Computed values

| Compound | Symmetry | Case | Theory | Remark | Result | measured |
|---|---|---|---|---|---|---|
| AlGaNSb | P3m1, #156 | - | vdW-DF-cx | - | E_f -0.20 eV/atom | - |
| W₂NbC₂N | P3m1, #156 | - | DFT-LDA | - | average DOS within approximately ±0.2 eV of the Fermi level 0.216 states/eV per atom | - |
| PbZnSSe | P3m1 | at 2 GPa | HSE06@PBE | - | calculated energy gap 1.27 eV | - |
| GeS (germanium(II) sulfide) | R3m, #160 | - | GGA-PBEsol | - | lattice parameter a 3.760 Å; density 4.497 g/cm3; mean nearest-neighbor separation 2.556 Å; shortest bond length from Ge to its first coordination sphere 2.556 Å | GeS (amorphous): density = 3.31 g/cm³ (red-brown form, specific gravity) |
| CdZnO2 | P4mm | on the lattice of SnZnO2 | DFT-LDA | - | average DOS within approximately ±0.2 eV of the Fermi level 0.197 states/eV per atom; mean carrier speed at the Fermi energy 4.858 10⁵ m/s | - |
| NbHf₂TiO₈ | P2, #3 | - | GGA-PBEsol | - | maximum local spin moment 0.420 Bohr magnetons | - |
| WZrHfC | P-6m2, #187 | uniaxial strain ε = -1% along [0001] | r2SCAN meta-GGA | - | volume 16.3 Å3/atom | - |
| Zn₂MgCdTe₄ | Pmm2, #25 | uniaxial strain ε = +4.5% along [010] | GGA-PBE | - | volume 32.9 Å3/atom | - |
| InB2AsBi2 | Cm | - | PET-OMAD-S (machine-learned potential) | - | volume 22.0 Å3/atom | - |
| wurtzite AlP | P63mc | - | HSE03 | - | calculated lowest direct bandgap 2.964 eV | AlP (zincblende, F-43m): smallest direct gap = 3.63 eV (4 K, optical) |
| Bi₃Ni₄Sb | P-3m1, #164 | P-3m1-type order, 50% pairs of dissimilar atoms | MACE-MPA-0 (machine-learned potential) | - | shear sound speed (polycrystalline) 2.083 km s⁻¹; Debye temperature (elastic) 257.2 K | - |
| Al₃GaB₂N₆ | P3m1, #156 | - | PET-MAD-S 1.6 (machine-learned potential) | without LO-TO splitting | ω_max(Γ) 1194 1/cm | - |